Computed values

MEAM (force field) run on MoPd2 (R-3m), (0001) surface, 6.7 Å thin film finished: surface formation energy = 1.13 J/m2
MS-B86bl run on InAl3As2Sb2 (P3m1), (11-20) surface, 10.6 Å thin film (remark: doubtful: it includes the strain energy of another functional's geometry) finished: surface formation energy = 0.36 J/m2
PET-OMat-S (machine-learned potential) run on Pb4SnS5 (I4/m), (100) surface, 13.9 Å thin film finished: surface formation energy = 0.26 J/m2
DFT-PBEsol run on La4Zn2O (I4/mmm), (001) surface, 14.6 Å thin film finished: surface formation energy = 0.72 J/m2